Calculated properties

[r2SCAN] Rh3SnTe5 in P2/m: Bader partial charge averaged over Rh sites = -0.32 e, Bader partial charge averaged over Sn sites = 0.65 e, Bader partial charge averaged over Te sites = 0.06 e
[r2SCAN] GaBa in P-1: E_f = -0.5 eV atom⁻¹
[r2SCAN+rVV10] C3H3O3F4 in C2/c: energy offset between the first and second valence bands = 0.00 eV
[r2SCAN] Pd2HgRb3F9 in P-3m1: electron effective mass = 1.20 m_0